optB88-vdW//r2SCAN+rVV10 run on bare cobalt(0001), reaction Ru(tmm)(CO)3 → Ru(tmm)(CO)2* + CO* (Ru(tmm)(CO)3 = tricarbonyl(trimethylenemethane)ruthenium) at a full inhibitor layer of (dimethylamino)trimethylsilane (bound by SiMe3(NMe2) → SiC5H14N* + ½ H2; 2.0 per nm²), less one molecule per cell,, 1.47 nm² supercell (remark: not checked against measurements; from a constrained structure, not a true saddle) finished: transition-state energy relative to the separated reactants = -2.56 eV, activation energy from the adsorbed state = 0.27 eV, increase in TS energy caused by the inhibitor, relative to the uninhibited surface, each at its best site = -0.34 eV
r2SCAN+rVV10//rev-vdW-DF2 run on CH₃I adsorbed on Ti₅Si₃(0001) exposing both Si and Ti atoms (remark: the same calculation in rev-vdW-DF2 missed its lab check; run without spin, with rev-vdW-DF2's change with spin added; the program warned about an electronic state; some starts fell apart, so it may be short-lived) finished: E_ads (negative if bound) = -1.28 eV, E_f [CH₄(g)/HI(g)/H₂(g) reference] = -0.55 eV